Computed values

When BaRa2Al3Si3H3 (R3) is calculated with SCAN0, the calculated band gap is 2.00 eV.
When a (100) film of Sc2Se (about 7 Å thick, with In for the outermost Sc) is calculated with HSEsol, the calculated band gap is 0.00 eV.
When Al1 O6 Ta1 Zr1 (P42nm, No. 102) is calculated with HSE06, the calculated band gap is 4.47 eV.
When a 2D sheet of Ge2 P2 Sr1 (R-3m, No. 166) (layer number N = 1) is calculated with HSE06, the calculated band gap is 1.22 eV.
We ran PBEsol on the (110) Al1 Cu1 Ni1 surface (I4mm, No. 107) (slab thickness = 10.3 Å) and found that its calculated band gap is 0.00 eV.
When Br2 Ca3 O4 Si1 (P-1, No. 2) is calculated with PBEsol+D3, the calculated band gap is 4.43 eV.
We ran HSE06 on As1 Mg1 P1 Si1 (I212121, No. 24) and found that its calculated band gap is 1.91 eV.
When Mg1 Pb1 Se5 Sn3 (Cm, No. 8) is calculated with HSE06, the calculated band gap is 0.43 eV.
When scheelite-type YAsO4 (I41/a, No. 88) is calculated with r2SCANh, the calculated band gap is 5.88 eV.
When the (10-10) Cu7 Ni2 surface (P-31m, No. 162) (slab thickness = 15.0 Å) is calculated with HSE06, the calculated band gap is 0.00 eV.
When the (001) Br1 Cs1 O4 surface (I41/amd, No. 141) (slab thickness = 11.1 Å) is calculated with r2SCAN+D3(BJ), the calculated band gap is 4.38 eV.
When the (10-10) Ga1 Ir1 V1 surface (P-62m, No. 189) (slab thickness = 6.2 Å) is calculated with HSE06, the calculated band gap is 0.00 eV.
When the (0001) Ag6 Al1 surface (R-3, No. 148) (slab thickness = 11.6 Å) is calculated with HISS, the calculated band gap is 0.00 eV.
We ran WC on FePd3 (I4/mmm) and found that its calculated band gap is 0.00 eV. When FePd3 (Pm-3m) is measured, the band gap is 0 eV (a metal, no gap).
We ran HSE06 on B2 Ba1 O7 Sb2 (R32, No. 155) and found that its calculated band gap is 3.54 eV.
We ran SCAN+rVV10 on the (100) As1 Ga1 surface (P42/mnm, No. 136) (slab thickness = 17.3 Å) and found that its calculated band gap is 1.06 eV. Experiment gives bulk As1 Ga1 (sphalerite, F-43m) a band gap of 1.42 eV (298 K).
We ran HSE06 on the (100) Mo1 Ni1 P2 Sr1 surface (I-4m2, No. 119) (slab thickness = 5.8 Å) and found that its calculated band gap is 0.00 eV.
We ran HSE06 on the (110) La1 P1 Rh1 surface (I41md, No. 109) (slab thickness = 5.8 Å) and found that its calculated band gap is 0.00 eV. Experimentally, bulk La1 P1 Rh1 (I41md) has a band gap of 0 eV (a metal, no gap).
We ran HSE06+D3(BJ) on Cr1 S6 Ta2 (C2/m, No. 12) and found that its calculated band gap is 0.00 eV.
When the (110) Bi1 Ca1 Cl1 O2 surface (P21/m, No. 11) (slab thickness = 10.2 Å) is calculated with HSE06, the calculated band gap is 4.28 eV.
We ran HSE06 on the (100) Ca1 Mg1 P4 Si2 surface (I-4, No. 82) (slab thickness = 9.5 Å) and found that its calculated band gap is 1.28 eV.
We ran HSEsol+SOC on the (100) B1 Ge1 Na1 O4 surface (I-4, No. 82) (slab thickness = 12.1 Å) and found that its calculated band gap is 3.93 eV.
We ran SG4 on Hg1 S2 Zr1 (R-3m, No. 166) and found that its calculated band gap is 0.21 eV.
We ran HSE06 on Mn1 V2 Zr1 (Immm, No. 71) and found that its calculated band gap is 0.00 eV.